Relaxed structures from a DFT study of these cases, among others:
- dicarbonyl(cyclopentadienyl)(ethyl)ruthenium adsorbed on a full inhibitor layer of bis(dimethylamino)dimethylsilane (bound by SiMe2(NMe2)2 + H* → SiC4H12N* + C2H7N; 2.1 per nm²) on amorphous SiO2 with 4.1 OH per nm²
- the reaction O-H* + RuCpEt(CO)2 → O-RuEt(CO)2* + CpH (RuCpEt(CO)2 = dicarbonyl(cyclopentadienyl)(ethyl)ruthenium) at a full inhibitor layer of bis(dimethylamino)dimethylsilane (bound by SiMe2(NMe2)2 + H* → SiC4H12N* + C2H7N; 2.1 per nm²) on amorphous SiO2 with 4.1 OH per nm²
- the reaction [C4H12NSi]* + RuCpEt(CO)2 → [C4H12NSi]Ru(C5H5)Et(CO)* + CO (RuCpEt(CO)2 = dicarbonyl(cyclopentadienyl)(ethyl)ruthenium) at a full inhibitor layer of bis(dimethylamino)dimethylsilane (bound by SiMe2(NMe2)2 + H* → SiC4H12N* + C2H7N; 2.1 per nm²) on amorphous SiO2 with 4.1 OH per nm²
- the reaction RuCpEt(CO)2 → Ru(C5H5)Et(CO)* + CO (RuCpEt(CO)2 = dicarbonyl(cyclopentadienyl)(ethyl)ruthenium) at a full inhibitor layer of bis(dimethylamino)dimethylsilane (bound by SiMe2(NMe2)2 + H* → SiC4H12N* + C2H7N; 2.1 per nm²) on amorphous SiO2 with 4.1 OH per nm²
- the reaction O-H* + RuCpEt(CO)2 → O-Ru(C5H5)(CO)2* + C2H6 (RuCpEt(CO)2 = dicarbonyl(cyclopentadienyl)(ethyl)ruthenium) at a full inhibitor layer of bis(dimethylamino)dimethylsilane (bound by SiMe2(NMe2)2 + H* → SiC4H12N* + C2H7N; 2.1 per nm²) on amorphous SiO2 with 4.1 OH per nm²
- dicarbonyl(cyclopentadienyl)(ethyl)ruthenium adsorbed on a full inhibitor layer of bis(dimethylamino)dimethylsilane (bound by SiMe2(NMe2)2 + H* → SiC4H12N* + C2H7N; 2.1 per nm²), less one molecule per cell, on amorphous SiO2 with 4.1 OH per nm²
- the reaction O-H* + RuCpEt(CO)2 → O-Ru(C5H5)(CO)2* + C2H6 (RuCpEt(CO)2 = dicarbonyl(cyclopentadienyl)(ethyl)ruthenium) at a full inhibitor layer of bis(dimethylamino)dimethylsilane (bound by SiMe2(NMe2)2 + H* → SiC4H12N* + C2H7N; 2.1 per nm²), less one molecule per cell, on amorphous SiO2 with 4.1 OH per nm²
- the reaction O-H* + RuCpEt(CO)2 → O-RuEt(CO)2* + CpH (RuCpEt(CO)2 = dicarbonyl(cyclopentadienyl)(ethyl)ruthenium) at a full inhibitor layer of bis(dimethylamino)dimethylsilane (bound by SiMe2(NMe2)2 + H* → SiC4H12N* + C2H7N; 2.1 per nm²), less one molecule per cell, on amorphous SiO2 with 4.1 OH per nm²

They can include metastable forms and reference structures, such as a clean host or a free molecule. Learned potentials proposed many of the starting structures, and made any amorphous part.

A slab (C17H44N2O62RuSi31), relaxed in r2SCAN+rVV10 with the first 34 atoms held:
157
Lattice="12.0481 0 0 -0.1842 12.0409 0 0 0 30" pbc="T T F"
H 6.495 8.504 6
H 1.397 2.37 6.221
H 5.891 4.253 6.189
H 11.44 11.547 6.236
O 0.269 11.591 6.618
O 0.771 2.226 6.933
O 8.161 3.645 7.092
H 10.633 4.226 7.212
Si 6.606 3.958 7.436
Si 6.571 8.685 7.449
Si 0.771 0.764 7.654
O 7.192 10.182 7.744
H 2.94 4.14 7.884
Si 9.444 3.98 8.027
O 5.941 2.668 8.148
O 7.549 7.546 8.092
O 5.076 8.57 8.086
O 2.237 0.405 8.21
O 6.488 5.182 8.481
O 9.145 0.083 8.704
O 11.695 0.874 8.784
O 9.067 5.368 8.81
O 3.884 10.753 8.875
O 9.703 2.679 8.951
Si 7.654 6.183 8.968
Si 7.948 10.878 9.001
Si 3.326 0.06 9.346
Si 10.2 1.178 9.301
Si 4.285 9.267 9.312
O 8.806 9.659 9.647
O 2.968 8.441 9.835
O 6.863 11.426 10.101
O 5.329 9.28 10.562
O 2.308 11.819 10.685
Si 3.022 4.296 9.332
O 3.008 5.891 9.477
O 4.472 1.165 9.661
Si 5.368 2.513 9.666
O 4.395 3.75 9.99
O 1.818 3.583 10.152
O 7.317 6.448 10.528
Si 2.849 7.025 10.586
O 6.557 2.62 10.781
O 10.345 1.085 10.898
Si 9.192 9.472 11.22
O 1.413 6.793 11.308
O 11.742 3.272 11.535
O 10.668 10.007 11.516
O 4.135 7.037 11.589
Si 1.312 3.308 11.668
O 9.003 7.959 11.739
Si 7.091 11.487 11.707
O 9.064 3.166 11.837
Si 10.488 2.332 11.919
Si 4.958 8.415 11.918
O 7.975 0.85 12.031
Si 7.605 2.413 12
Si 7.645 7.098 11.967
Si 2.004 0.28 12.141
O 8.156 10.346 12.105
O 1.96 1.915 12.221
O 0.321 11.799 12.346
O 6.406 8.01 12.498
O 1.719 4.567 12.642
O 5.847 11.342 12.723
Si 1.19 6.111 12.771
Si 11.419 10.597 12.824
O 3.96 9.268 12.851
O 7.879 5.999 13.112
O 0.249 9.342 13.348
O 2.742 11.619 13.276
O 10.775 1.813 13.398
O 11.735 6.093 13.388
O 7.083 2.763 13.487
H 9.263 3.917 13.601
O 1.954 7.171 13.755
O 10.371 11.242 13.896
Si 3.368 10.284 13.966
H 7.924 10.252 14.201
Si 1.15 8.47 14.375
Si 5.965 11.299 14.387
Si 10.344 0.717 14.519
O 9.253 4.275 14.5
Si 8.549 5.735 14.564
H 5.028 6.743 14.606
O 8.787 1.049 14.818
O 7.177 10.315 14.807
O 6.243 0.759 14.933
Si 7.393 1.885 14.861
Si 11.28 6.489 14.925
O 9.704 6.848 14.859
O 2.285 9.494 14.899
O 4.57 10.709 14.936
H 5.918 8.205 15.059
C 5.295 7.395 15.444
O 0.097 7.798 15.415
H 1.907 3.404 15.469
O 11.293 0.833 15.798
O 7.502 5.713 15.786
H 2.489 5.005 15.931
O 11.527 5.285 15.944
H 4.391 7.839 15.853
H 7.452 3.756 16.053
H 11.424 1.718 16.247
O 7.245 2.819 16.156
C 2.022 4.091 16.311
H 4.969 4.33 16.543
O 3.632 1.123 16.642
H 7.725 8.762 16.558
Si 6.242 6.393 16.669
H 2.718 3.64 17.018
H 9.668 3.778 16.99
Si 0.378 4.491 17.062
H 8.946 7.587 17.106
C 3.397 0.266 17.334
N 11.57 3.001 17.421
C 5.38 4.911 17.372
C 8.095 8.198 17.414
O 6.156 11.115 17.489
H 3.256 6.784 17.559
H 2.837 9.43 17.579
H 9.654 2.177 17.725
C 10.147 3.153 17.741
H 6.08 4.253 17.888
N 7.017 7.342 17.974
C 5.89 10.092 17.98
H 4.569 5.15 18.052
H 1.251 2.075 18.204
H 8.425 8.909 18.17
H 0.818 6.568 18.332
H 11.803 1.17 18.435
C 0.19 2.173 18.435
C 3.43 7.444 18.393
C 3.175 8.833 18.413
H 8.345 5.762 18.523
C 0.473 5.561 18.577
H 9.991 3.595 18.736
Ru 5.353 8.598 18.858
H 11.534 5.654 19.039
C 7.625 6.449 18.989
H 1.156 5.158 19.328
H 0.087 2.593 19.445
H 6.852 5.873 19.493
H 8.15 7.049 19.73
C 3.857 7.058 19.716
C 3.461 9.327 19.73
H 4.113 6.063 20.045
H 7.765 9.144 20.001
H 3.338 10.344 20.066
C 6.746 9.099 20.398
H 6.491 11.257 20.449
C 3.853 8.212 20.525
H 6.726 8.262 21.109
C 6.452 10.401 21.128
H 4.158 8.256 21.559
H 5.459 10.401 21.584
H 7.174 10.587 21.933

A slab (C16H44N2O61RuSi31), relaxed in r2SCAN+rVV10 with the first 34 atoms held:
155
Lattice="12.0481 0 0 -0.1842 12.0409 0 0 0 30" pbc="T T F"
H 6.495 8.504 6
H 1.397 2.37 6.221
H 5.891 4.253 6.189
H 11.44 11.547 6.236
O 0.269 11.591 6.618
O 0.771 2.226 6.933
O 8.161 3.645 7.092
H 10.633 4.226 7.212
Si 6.606 3.958 7.436
Si 6.571 8.685 7.449
Si 0.771 0.764 7.654
O 7.192 10.182 7.744
H 2.94 4.14 7.884
Si 9.444 3.98 8.027
O 5.941 2.668 8.148
O 7.549 7.546 8.092
O 5.076 8.57 8.086
O 2.237 0.405 8.21
O 6.488 5.182 8.481
O 9.145 0.083 8.704
O 11.695 0.874 8.784
O 9.067 5.368 8.81
O 3.884 10.753 8.875
O 9.703 2.679 8.951
Si 7.654 6.183 8.968
Si 7.948 10.878 9.001
Si 3.326 0.06 9.346
Si 10.2 1.178 9.301
Si 4.285 9.267 9.312
O 8.806 9.659 9.647
O 2.968 8.441 9.835
O 6.863 11.426 10.101
O 5.329 9.28 10.562
O 2.308 11.819 10.685
Si 3.022 4.295 9.332
O 3.011 5.89 9.476
O 4.472 1.165 9.661
Si 5.368 2.512 9.665
O 4.394 3.749 9.991
O 1.817 3.581 10.15
O 7.322 6.444 10.53
Si 2.851 7.025 10.584
O 6.558 2.621 10.778
O 10.343 1.083 10.898
Si 9.193 9.474 11.22
O 1.412 6.791 11.302
O 11.741 3.268 11.535
O 10.669 10.007 11.516
O 4.135 7.038 11.59
Si 1.312 3.305 11.666
O 9.007 7.96 11.738
Si 7.089 11.488 11.707
O 9.064 3.166 11.839
Si 10.487 2.33 11.92
Si 4.96 8.414 11.919
O 7.971 0.852 12.033
Si 7.604 2.416 12
Si 7.652 7.096 11.968
Si 2.003 0.277 12.142
O 8.155 10.348 12.104
O 1.959 1.913 12.221
O 0.32 11.796 12.352
O 6.409 8.006 12.494
O 1.719 4.565 12.637
O 5.844 11.344 12.722
Si 1.19 6.109 12.764
Si 11.414 10.597 12.827
O 3.968 9.268 12.857
O 7.894 6.004 13.118
O 2.741 11.614 13.274
O 10.771 1.811 13.4
O 11.736 6.089 13.383
O 0.24 9.342 13.361
O 7.077 2.774 13.482
H 9.263 3.904 13.61
O 1.955 7.171 13.747
O 10.357 11.242 13.89
Si 3.37 10.284 13.97
H 7.931 10.285 14.215
Si 1.151 8.466 14.376
Si 5.959 11.312 14.388
Si 10.328 0.716 14.518
O 9.252 4.263 14.508
Si 8.557 5.728 14.57
H 5.069 6.822 14.582
O 8.773 1.058 14.813
O 7.177 10.337 14.814
O 6.227 0.776 14.926
Si 7.38 1.898 14.859
Si 11.3 6.47 14.929
O 9.722 6.824 14.884
O 2.288 9.488 14.899
O 4.567 10.717 14.942
H 5.998 8.256 15.045
H 1.817 3.255 15.355
C 5.349 7.464 15.423
O 0.109 7.783 15.42
O 11.267 0.821 15.804
H 2.535 4.797 15.826
O 7.503 5.713 15.787
H 4.456 7.933 15.827
O 11.575 5.256 15.931
H 7.439 3.768 16.058
O 7.227 2.83 16.155
C 2.013 3.914 16.205
H 11.391 1.706 16.262
H 4.994 4.368 16.447
Si 6.247 6.425 16.65
H 7.789 8.746 16.566
H 2.696 3.398 16.881
H 9.678 3.821 17.015
Si 0.424 4.412 17.013
H 8.977 7.544 17.127
C 5.31 4.968 17.304
N 11.555 2.967 17.41
C 8.136 8.174 17.426
H 3.239 7.006 17.461
O 6.271 11.152 17.526
H 2.95 9.661 17.657
H 9.615 2.228 17.764
C 10.147 3.182 17.761
H 5.936 4.317 17.915
H 4.422 5.229 17.873
N 7.033 7.342 17.973
C 5.987 10.131 18.008
H 1.201 1.939 18.141
H 8.474 8.877 18.186
H 0.993 6.464 18.279
C 3.442 7.599 18.338
C 0.162 2.121 18.419
H 11.704 1.154 18.467
C 0.624 5.468 18.528
H 8.307 5.714 18.513
C 3.257 8.998 18.453
H 10.033 3.638 18.755
Ru 5.408 8.639 18.867
H 11.708 5.592 19.029
C 7.612 6.422 18.982
H 1.319 5.033 19.25
H 0.135 2.573 19.419
H 6.82 5.872 19.486
C 3.844 7.109 19.633
H 8.159 7.001 19.725
C 3.56 9.387 19.801
H 4.056 6.083 19.894
H 7.828 9.122 20.022
H 3.481 10.381 20.212
C 6.811 9.073 20.421
C 3.893 8.201 20.519
H 6.557 11.228 20.548
H 6.786 8.213 21.102
C 6.533 10.351 21.198
H 4.197 8.159 21.554
H 5.551 10.333 21.677
H 7.272 10.511 21.993
